Simulation summary

formula; symmetry; theory; reflectance (λ = 450 nm) [%]; reflectance (λ = 550 nm) [%]; reflectance (λ = 633 nm) [%]; reflectance (λ = 650 nm) [%]
molybdenum nickel phosphide MoNiP8; P-31c; DFT-r2SCAN; 48; 49; 52; 52